S$_{2}$Se$_{3}$Te$_{3}$Zn$_{8}$ (Pm), -4.5% biaxial strain parallel to (001) | GLLB-SC | m$_{h}$* (harmonic average over directions) 0.281 m0
GeO$_{8}$Si$_{2}$Zr (P2/m), -1% biaxial strain parallel to (100) | DFT-LDA | m$_{h}$* (harmonic average over directions) 1.601 m0
AlIn$_{2}$N$_{4}$Y (Pmm2) | mBJ (remark: doubtful) | m$_{h}$* (harmonic average over directions) 0.592 m0
In$_{2}$O$_{6}$Sn$_{3}$ (I4/mmm), in the Pb$_{3}$In$_{2}$O$_{6}$ lattice | r²SCAN | m$_{h}$* (harmonic average over directions) 0.690 m0
wurtzite-derived N$_{2}$SiZn, uniaxial strain ε = +0.5% along [100] | r²SCAN | m$_{h}$* (harmonic average over directions) 1.164 m0 | strain energy per atom 0.239 meV/atom | uniaxial stress (+ tensile, − compressive) 1.615 GPa
MgO$_{8}$Sc$_{4}$Zn (F$\bar{4}$3m), uniaxial strain ε = -1.2% along [001] | GGA-PBEsol | m$_{h}$* (harmonic average over directions) 1.349 m0 | strain energy per atom 0.858 meV/atom | uniaxial stress (+ tensile, − compressive) -1.778 GPa
AgNaO$_{6}$Ta$_{2}$ (R3), at 2 GPa | mBJ (remark: doubtful) | m$_{h}$* (harmonic average over directions) 2.634 m0
GaO$_{8}$Sc$_{2}$SiY (Cm) | GGA-PBEsol (remark: doubtful) | m$_{h}$* (harmonic average over directions) 2.617 m0